Calculated properties

Crystal, Space group, Theory, ΔEf [eV per atom]
La₂AgSi, Pmmm, r2SCAN, -0.46